Computed values

At the ωB97M-V//r2SCAN+rVV10 with a CCSD(T) cluster correction level, the reaction O-H* + SiMe3(NC4H8) → O-SiMe2(NC4H8)* + CH4 (first ligand exchange) on amorphous SiO2 with 4.1 OH per nm² (1.45 nm² cell) (remark: not checked against measurements; one patch of a glass that a learned potential made; the reference surface relaxed to a lower form) shows an E_ads before reaction (negative = bound) of -1.10 eV, an energy of reaction between isolated reactants and isolated products of -1.84 eV, a reaction energy ΔE, separated reactants → adsorbed products (before desorption) of -1.97 eV and a product desorption energy of 0.13 eV.